Simulation summary

crystal; case; functional; remark; equilibrium mole fraction at the temperature corresponding to a vapor pressure of 1 mmHg
gaseous InAsC12H28 in the saturated vapor over solid In2(C8H18As)2(Et)4 (C8H18As has SMILES CC(C)(C)[As-]C(C)(C)C); molecular solid, space group: P2/c, formula units per primitive cell: 2; rev-vdW-DF2; "this method missed its lab check on differences between like compounds; melting and decomposition are ignored; this method overstates metal-organics' vapor pressures, on average over tenfold; this functional's sublimation energies depend on the pseudopotentials"; 0.081
gaseous Ti2(OiPr)6Cl2 in the saturated vapor over solid Ti2(OiPr)6Cl2; molecular crystal, space group P43212, 4 formula units per primitive cell; r²SCAN+rVV10//rev-vdW-DF2; "the same calculation in rev-vdW-DF2 missed its lab check on differences between like compounds; melting and decomposition are ignored; a very soft mode may overstate the entropy and pressure"; 9.1e-05
gaseous Ga2(C5H9O2)2(C4H9)4 in the saturated vapor over solid Ga2(C5H9O2)2(C4H9)4 (C5H9O2 has SMILES [O-]CC1CCCO1, C4H9 has SMILES [CH2-]C(C)C); P-1 molecular crystal, 1 f.u. per primitive unit cell, hypothetical packing using the Al analogue as template; r²SCAN+rVV10//rev-vdW-DF2; "the same calculation in rev-vdW-DF2 missed its lab check on differences between like compounds; melting and decomposition are ignored"; 0.97
gaseous Ti2(iPr-amd)2Cl6 in the saturated vapor over solid Ti2(iPr-amd)2Cl6; molecular solid, space group: P21/c, formula units per primitive cell: 2; r²SCAN+rVV10//rev-vdW-DF2; "the same calculation in rev-vdW-DF2 missed its lab check on differences between like compounds; melting and decomposition are ignored"; 6.6e-09
gaseous Hf2(C6H15NSi)2(NMe2)4 in the saturated vapor over solid Hf2(C6H15NSi)2(NMe2)4 (C6H15NSi has SMILES CC(C)(C)[Si](C)(C)[N-2]); molecular solid, space group: P21/c, formula units per primitive cell: 2; rev-vdW-DF2; "this method missed its lab check on differences between like compounds; melting and decomposition are ignored; this method overstates metal-organics' vapor pressures, on average over tenfold; this functional's sublimation energies depend on the pseudopotentials"; 1
gaseous LiC10H28NOSi2 in the saturated vapor over solid Li2(hmds)2(C4H10O)2 (C4H10O has SMILES CCOCC); molecular solid, space group: P-4n2, formula units per primitive cell: 2; rev-vdW-DF2; "this method missed its lab check on differences between like compounds; melting and decomposition are ignored; this method overstates metal-organics' vapor pressures, on average over tenfold; a very soft mode may overstate the entropy and pressure; this functional's sublimation energies depend on the pseudopotentials"; 0.88
gaseous AlC5H15N2 in the saturated vapor over solid Al2(NMe2)4(Me)2; hypothetical molecular solid isotypic with the gallium analogue, ordered approximant of a disordered crystal, P21/c, Z(primitive) = 4; PBE0-D4//rev-vdW-DF2; "the same calculation in rev-vdW-DF2 missed its lab check on differences between like compounds; melting and decomposition are ignored; this method overstates metal-organics' vapor pressures, on average over tenfold"; 6.7e-11
gaseous Ga2(C7H10F6NO2)2(Me)4 in the saturated vapor over solid Ga2(C7H10F6NO2)2(Me)4 (C7H10F6NO2 has SMILES COCCNCC([O-])(C(F)(F)F)C(F)(F)F); hypothetical P21/c molecular crystal with 2 formula units in the primitive cell, packing taken from the In analog; PBE0-D4//rev-vdW-DF2; "the same calculation in rev-vdW-DF2 missed its lab check on differences between like compounds; melting and decomposition are ignored; this method overstates metal-organics' vapor pressures, on average over tenfold; the molecule's bonds changed as the crystal relaxed, so its structure may be wrong; the molecule's bonding changes as it leaves the crystal"; 8.6e-08